Compound	Space group	Case	Theory	Strain perpendicular to the (0001) plane [%]
trigonal In2AuPd	P-3m1	-3% biaxial strain in the (0001) plane	r2SCAN meta-GGA	3.929
trigonal WSTe	P-3m1	+1.6% biaxial strain in the (0001) plane	r²SCAN+D3(BJ)	-0.652